First-principles data

formula; symmetry; method; remark; result; measured
beta-potassium ditelluride; P63/mmc; r2SCAN+rVV10; -; "density 3.41 g/cm³; energy above competing phases 17 meV/atom; cohesive energy 2.71 eV/atom"; -
Ni2CuAl5; R3m; DFT (r2SCAN); -; net moment 0.00 μB per atom; -
ScNi2Zn3; P6/mmm; DFT (r2SCAN); -; "density 6.94 g/cm³; energy above competing phases 3 meV/atom; cohesive energy 3.31 eV/atom; states at Fermi level 0.71 per eV per atom"; -
Rb2HgMnCl6; Fm-3m; r2SCAN+U; -; "density 3.83 g/cm³; energy above competing phases 22 meV/atom"; -
K2HfI6; I4/m; hybrid DFT (HSE06); -; theoretical band gap 3.07 eV; -
N4S4O3; Fmm2; r2SCAN+D4; -; energy of formation 0.21 eV per atom; -
ZnMn4Fe2O7; P-1; r2SCAN+U; -; volume 10.6 Å³ per atom; -
Li2CoSnO4; P2/m; PBEsol+DMFT at 600 K, paramagnetic; -; "largest instantaneous local moment along one axis by DMFT 2.90 μB; paramagnet's largest lasting local moment along one axis by DMFT 2.9 μB; gap of the paramagnet by DMFT 2.7 eV"; -
TlTm2SCl5; P-1; DFT (PBE); -; energy of formation -2.02 eV per atom; -
HfCl2 (hafnium dichloride); R3m; r2SCAN+rVV10; -; "density 6.67 g/cm³; energy above competing phases 13 meV/atom; cohesive energy 4.98 eV/atom"; -
EuBeSiO4; P63; r2SCAN+rVV10; the magnetic order is undecided; "largest atomic moment 6.79 μB; magnetisation 0.99 T; lead of parallel spins over the best other order 1 meV per magnetic atom"; -
Cd3CoO5; P4/nmm; r2SCAN+U; -; "density 6.43 g/cm³; energy above competing phases 117 meV/atom"; -
Ta2NiB2; Immm; DFT (r2SCAN); -; volume 11.0 Å³ per atom; -
Cs6PdPt2; P-62m; DFT (PBE); -; energy of formation 0.01 eV per atom; -
delta-aluminum oxyhydroxide; Pmn21; r2SCAN+U; -; "density 3.53 g/cm³; energy above competing phases 26 meV/atom"; density = 3.533 g/cm³ (δ)
SrMnO3 (strontium manganite); Pm-3m; r2SCAN+U+rVV10; -; net moment 0.00 μB per atom; -